{"formula": "tetragonal Be1 Cd3 S4", "sg": "I-42m, No. 121", "xc": "r2SCAN, of the electrons alone, at long wavelengths", "birefringence": 0.021, "refractive index": 2.330}
{"formula": "lithium niobite (LiNbO2)", "xc": "r2SCAN, of the electrons alone, at long wavelengths", "birefringence": 1.344, "refractive index": 2.874}
{"formula": "Al2Mo3O12", "sg": "Pbcn", "xc": "HSE06, of the electrons alone, at long wavelengths", "birefringence": 0.019, "refractive index": 1.699}
{"formula": "orthorhombic Mg1 O5 Se2", "sg": "Pbcn, No. 60", "xc": "r2SCAN, of the electrons alone, at long wavelengths", "birefringence": 0.029, "refractive index": 1.863}